- Al₂NiLiO₄ [C2/m, no. 12]: r2SCAN+U density 4.27 g/cm³, energy above competing phases 122 meV/atom
- Sc2V3Sb4 [I4/mmm]: r2SCAN+rVV10 largest atomic moment 2.72 μB, magnetisation 0.00 T, size of the spin polarisation at Fermi level 0.00 %, lead of parallel spins over the best other order -239 meV per magnetic atom